| formula | space group | functional | electron effective mass [m₀] |
|---|---|---|---|
| Cs<sub>2</sub>MnAuBr<sub>6</sub> | I4/mmm, #139 | r²SCAN+U+rVV10 | 0.54 |
| Mg<sub>2</sub>AsH | P2<sub>1</sub>/m, #11 | r²SCAN | 0.41 |
| K<sub>2</sub>RhTe<sub>3</sub>O<sub>12</sub> | R-3m, #166 | r²SCAN | 9.30 |
| SrGaPO | P63mc | r²SCAN | 0.31 |
| PrNd<sub>2</sub>Pm<sub>3</sub>N<sub>6</sub> | C2/m, #12 | r²SCAN | 0.12 |
| C<sub>12</sub>H<sub>11</sub>BrO<sub>4</sub> | P-1, #2 | r²SCAN+rVV10 | 3.20 |
| RhSbS | Pca2<sub>1</sub>, #29 | r²SCAN | 1.00 |
| FrLiCdSe<sub>2</sub> | I-4m2, #119 | r²SCAN+rVV10 | 0.20 |
| Na<sub>2</sub>Sr<sub>3</sub>Br<sub>8</sub> | C2/m, #12 | r²SCAN+rVV10 | 0.37 |
| Pb2ZrTiO6 | P4mm | r²SCAN | 0.98 |
| AgV<sub>3</sub>O<sub>8</sub> | P2<sub>1</sub>/m, #11 | r²SCAN | 2.70 |
| C<sub>4</sub>H<sub>4</sub>CdN<sub>6</sub>S<sub>4</sub> | C2/c, #15 | r²SCAN+rVV10 | 2.30 |
| SrBeTh<sub>2</sub>N<sub>4</sub> | Cmcm, #63 | r²SCAN | 0.63 |
| Ra<sub>2</sub>MgPuO<sub>6</sub> | Fm-3m, #225 | r²SCAN | 35.00 |
| Ti<sub>3</sub>O<sub>4</sub> | Fmm2, #42 | r²SCAN+U | 0.66 |
| KNa<sub>2</sub>Sn<sub>2</sub>Cl<sub>7</sub> | Imm2, #44 | r²SCAN+rVV10 | 0.53 |
| K<sub>2</sub>ThSb<sub>2</sub>O<sub>6</sub> | P-3m1, #164 | r²SCAN+rVV10 | 1.10 |
| Lu2PoS2 | Immm | r²SCAN+rVV10 | 0.58 |
| gallium(III) arsenate (GaAsO<sub>4</sub>) | I-4, #82 | r²SCAN | 0.51 |
| Li<sub>2</sub>CdZrF<sub>8</sub> | I-4, #82 | r²SCAN | 8.10 |
| Na(H3PO4)(HSO4) | P21 | r²SCAN+rVV10 | 0.53 |
| Rb2TlZnCl5 | I4/mcm | r²SCAN+rVV10 | 0.53 |
| CsPdUS3 | Cmcm | r²SCAN+rVV10 | 6.80 |
| Ba<sub>2</sub>LaInTe<sub>5</sub> | Cmc2<sub>1</sub>, #36 | r²SCAN+rVV10 | 0.25 |